Computed values

With DD-RSH-CAM, we obtain for H on Sb's site in GaAlSb2 (P-4m2) (an ordered alloy) a lowest thermodynamically stable charge state of -2 e.
With HSE06 hybrid DFT, we obtain for substitutional Re on the Al site in Al8SbAs7 (F-43m) (ordered alloy, 16e, local environment 3As+1Sb, average bond 2.49 Å) a lowest thermodynamically stable charge state of 0.00 e.
With DD-RSH-CAM, we obtain for interstitial Ru in rhombohedral Bi2Te3 (R-3m) (remark: a lower state may be missing; this method missed its lab check) a lowest thermodynamically stable charge state of 0.00 e.
Calculations on an interstitial Mo atom in indium aluminum phosphide (InAl3P4) (P-43m) (chemically ordered alloy) with DD-RSH-CAM (remark: a lower state may be missing; a further charge may be stable; this method missed its lab check) yield a lowest thermodynamically stable charge state of 0.00 e.
With DD-RSH-CAM, we obtain for vanadium (V, which isn't a vacancy) on Si's site in HfSiO4 (I41/amd) (remark: a charge may not be stable; the carriers may be the host's own; this method missed its lab check) a lowest thermodynamically stable charge state of -3 e.
With r2SCAN with HSE06 band edges, we obtain for interstitial W in Ga3AlP4 (P-43m) (an ordered alloy) (remark: a lower state may be missing) a lowest thermodynamically stable charge state of 0.00 e.
With r2SCAN with HSE06 band edges, we obtain for Zr on Ca's site in CaF2 (Fm-3m) (remark: a further charge may be stable) a lowest thermodynamically stable charge state of -2 e.
Calculations on an interstitial C atom in m-HfO2 with DD-RSH-CAM (remark: a lower state may be missing; a further charge may be stable; this method missed its lab check) yield a lowest thermodynamically stable charge state of -2 e.
With HSE06 hybrid DFT, we obtain for an interstitial Au atom in scandium aluminum nitride (ScAl7N8) (Cm) (chemically ordered alloy) (remark: a lower state may be missing; a charge may not be stable; this method missed its lab check) a lowest thermodynamically stable charge state of -3 e.
Calculations on an interstitial Fe atom in zinc telluride (ZnTe) with r2SCAN+rVV10 with HSE06 band edges (remark: a lower state may be missing; the guest may have taken a host atom's site) yield a lowest thermodynamically stable charge state of -1 e.
With DD-RSH-CAM, we obtain for interstitial Mo in rhombohedral BaTiO3 (R3m) (remark: a lower state may be missing; a charge may not be stable; this method missed its lab check) a lowest thermodynamically stable charge state of -1 e.
With r2SCAN with HSE06 band edges, we obtain for interstitial F in Aurivillius-phase SrBi2Ta2O9 (Cmc21) (remark: a lower state may be missing; a further charge may be stable) a lowest thermodynamically stable charge state of -1 e.
Calculations on substitutional Nb on the Sc site in cubic Sc2O3 (substitutional site 8a, coordination number 6 with O ligands, mean bond length at the site 2.12 Å) with HSE06 hybrid DFT (remark: a charge may not be stable) yield a lowest thermodynamically stable charge state of -2 e.
With r2SCAN with HSE06 band edges, we obtain for substitutional Pt on the B site in Al7BN8 (Cm) (chemically ordered alloy) a lowest thermodynamically stable charge state of -3 e.
With HSE06 hybrid DFT, we obtain for an interstitial Pt atom in orthorhombic Ta3N5 (remark: a lower state may be missing; a further charge may be stable; this method missed its lab check) a lowest thermodynamically stable charge state of 0.00 e.
With r2SCAN+rVV10 with HSE06 band edges, we obtain for an interstitial Pd atom in greenockite (CdS) (remark: a lower state may be missing; a further charge may be stable) a lowest thermodynamically stable charge state of 0.00 e.